With PET-MAD-S 1.6+D3(BJ) (machine-learned potential), we obtain for RbGaBiH [P3m1] a G$_{H}$ of 18.81 GPa, a polycrystalline Young's modulus (Hill) of 45.60 GPa, a single-crystal elastic constant C11 of 69.23 GPa, a single-crystal elastic constant C12 of 17.56 GPa, a single-crystal elastic constant C13 of 11.38 GPa and a single-crystal elastic constant C33 of 34.11 GPa.